{"compound": "Sn3S3Se2Te", "space_group": "R3", "method": "DFT-LDA", "remark": "doubtful: the gap is so narrow that the bands may be inverted", "hole mass (harmonic mean over directions) [m_e]": 0.546}
{"compound": "zinc tin trioxide (ZnSnO3)", "space_group": "Amm2", "method": "r2SCAN meta-GGA", "remark": "doubtful", "hole mass (harmonic mean over directions) [m_e]": 1.486}
{"compound": "AcRhH6", "space_group": "R-3m", "method": "TASK", "hole mass (harmonic mean over directions) [m_e]": 0.518}
{"compound": "cesium dibromoiodate(I) (CsIBr2)", "space_group": "R-3m", "method": "MS1", "hole mass (harmonic mean over directions) [m_e]": 1.810}
{"compound": "GaAl2As2Sb", "space_group": "I-4m2", "method": "TASK", "hole mass (harmonic mean over directions) [m_e]": 0.232}
{"compound": "RbZn2BO3Br2", "space_group": "R32", "method": "r2SCAN meta-GGA", "hole mass (harmonic mean over directions) [m_e]": 2.129}
{"compound": "BaCuAgSnS3Se", "space_group": "P1", "method": "r2SCAN meta-GGA", "hole mass (harmonic mean over directions) [m_e]": 0.768, "highest zone-centre vibration of the computed cell [cm⁻¹]": 356.7}
{"compound": "InSnI3", "space_group": "C2/m", "method": "DFT (PBEsol)", "hole mass (harmonic mean over directions) [m_e]": 0.383, "shear modulus (Hill average) [GPa]": 6.93, "Young's modulus (Hill average) [GPa]": 17.54, "Poisson's ratio (Hill average)": 0.267, "longitudinal speed of sound in a polycrystal [km/s]": 2.038, "transverse speed of sound in a polycrystal [km/s]": 1.150}
{"compound": "MgSiPBi", "space_group": "I212121", "method": "BEEF-vdW", "remark": "doubtful: the gap is so narrow that the bands may be inverted", "hole mass (harmonic mean over directions) [m_e]": 0.121}
{"compound": "Ca2TlIO6", "space_group": "R3", "method": "r2SCAN+D3(BJ)", "remark": "doubtful", "hole mass (harmonic mean over directions) [m_e]": 4.433}
{"compound": "TlGaCl2F4", "space_group": "C2/m", "method": "BLYP", "remark": "doubtful", "hole mass (harmonic mean over directions) [m_e]": 1.510}
{"compound": "Mg2CdZnSe4", "space_group": "R3m", "method": "mBJ", "hole mass (harmonic mean over directions) [m_e]": 0.603}
{"compound": "strontium yttrate (SrY2O4)", "space_group": "Fd-3m", "method": "r2SCAN meta-GGA", "hole mass (harmonic mean over directions) [m_e]": 1.536, "highest zone-centre vibration of the computed cell [cm⁻¹]": 563.1}
{"compound": "BaCa2S3", "space_group": "Immm", "method": "DFT (PBEsol)", "hole mass (harmonic mean over directions) [m_e]": 0.691, "shear modulus (Hill average) [GPa]": 24.56, "Young's modulus (Hill average) [GPa]": 62.88, "Poisson's ratio (Hill average)": 0.280, "longitudinal speed of sound in a polycrystal [km/s]": 4.958}
{"compound": "Tl2PbGeBr6", "space_group": "R3", "method": "DFT (PBEsol)", "hole mass (harmonic mean over directions) [m_e]": 0.233, "shear modulus (Hill average) [GPa]": 6.02, "Young's modulus (Hill average) [GPa]": 16.61, "elastic constant C11 [GPa]": 32.75, "elastic constant C12 [GPa]": 22.08}
{"compound": "YClBr2", "space_group": "C2/m", "method": "r2SCAN meta-GGA", "hole mass (harmonic mean over directions) [m_e]": 1.547}
{"compound": "K2ScF5", "space_group": "P4/mmm", "method": "optB88-vdW", "remark": "doubtful", "hole mass (harmonic mean over directions) [m_e]": 4.138}
{"compound": "Mg2Zn2STe3", "space_group": "Pmm2", "method": "DFT-LDA", "hole mass (harmonic mean over directions) [m_e]": 0.483}
{"compound": "GaAl4N5", "space_group": "I4/m", "method": "r2SCAN meta-GGA", "hole mass (harmonic mean over directions) [m_e]": 0.587}
{"compound": "Mg4ZnS4Se", "space_group": "R3m", "method": "AM05", "hole mass (harmonic mean over directions) [m_e]": 0.441}
{"compound": "B5N3PAs", "space_group": "Imm2", "method": "mBEEF", "remark": "doubtful", "hole mass (harmonic mean over directions) [m_e]": 0.299}
{"compound": "Al5PAs3Sb", "space_group": "R3m", "method": "r2SCAN meta-GGA", "hole mass (harmonic mean over directions) [m_e]": 0.294}
{"compound": "Ag2MgGeS2Se2", "space_group": "Fmm2", "method": "r2SCAN meta-GGA", "remark": "doubtful", "hole mass (harmonic mean over directions) [m_e]": 0.395}
{"compound": "CdSn2I4Br2", "space_group": "C2/m", "method": "rVV10", "remark": "doubtful", "hole mass (harmonic mean over directions) [m_e]": 0.845}